Simulation summary

With DFT (r2SCAN), we obtain for Cr2Se2Cl (Pnma) a ρ_calc of 4.74 g/cm3, a decomposition energy (negative if stable) of 23 meV per atom, a cohesive energy of 3.64 eV per atom and a DOS at the Fermi level of 0.10 per eV per atom.

Calculations on CsCu4S3 (P4/mmm) with DFT (r2SCAN) yield a ρ_calc of 5.31 g/cm3, a decomposition energy (negative if stable) of 14 meV per atom, a cohesive energy of 3.67 eV per atom and a DOS at the Fermi level of 0.49 per eV per atom.

With r²SCAN+U, we obtain for Cs3NiO2(O2) (P-1) a formation enthalpy of -1.19 eV per atom.

Calculations on IO2 (P21/c) with diffusion Monte Carlo on cohesion (with LDA's fixed nodes) yield a diffusion Monte Carlo cohesive energy of 2.27 eV per atom.

With hybrid DFT (HSE06), we obtain for TiBAsO6 (P1) a formation enthalpy of -2.20 eV per atom.

Calculations on TlFeS2 (Ima2) with hybrid DFT (HSE06) yield a calculated bandgap of 2.18 eV.

Calculations on SrPt4Sn2 (I4/mcm) with DFT (PBE) yield a magnetic moment per atom of 0.00 μ_B/atom.

With r²SCAN+rVV10, we obtain for MnSnSe2Cl (C2/m) a magnetic moment per atom of 0.83 μ_B/atom.

Calculations on Y2AlGe2 (Immm) with DFT (r2SCAN) yield a G-modulus of 56 GPa and a modulus of elasticity of 138 GPa.

Calculations on Cs2AgAuCl6 (P4/mmm) with HSEsol yield a ρ_calc of 4.54 g/cm3 and a decomposition energy (negative if stable) of 39 meV per atom.

Calculations on Ti2VBr6 (Pnn2) with r²SCAN+rVV10 (remark: the magnetic order is undecided) yield a magnetic moment per atom of 0.33 μ_B/atom.

With a study of an altermagnet's splitting in HSE06 (with r²SCAN's k-mesh correction), we obtain for Co(OH)2 (P212121) an average altermagnetic splitting ⟨ΔE⟩ from HSE06 of 0.010 eV.